We ran rev-vdW-DF2 on Sb5 supported on H-capped Si(111), with a single H atom per top-layer Si atom (lowest-energy geometry found, no chemical reaction with the support) (remark: the same calculation in r2SCAN+rVV10 missed its lab check; rests on an intact structure that is metastable against reacting with the surface) and found that its −E_form per atom of the adsorbed cluster, relative to isolated adatoms (positive = stable) is 2.18 eV, its detachment energy of one atom to an isolated adatom is 1.61 eV, its average binding energy per atom of the supported cluster, free-atom reference (positive = bound) is 2.38 eV and its E_frag (3 + 2 atoms, fragments adsorbed) is 2.22 eV.